Formula & Space group & System & Theory & Near-Fermi-level density of states (DOS, window half-width ≈ 0.2 eV) [states/eV per atom] & Spin polarisation of the electronic states near the Fermi level [%] & Maximum local spin moment [Bohr magnetons] \\
\hline
HfVO4 & I-4m2 & on the lattice of HfSnO4 & PBEsol & 0.656 & 99.90 & 0.903 \\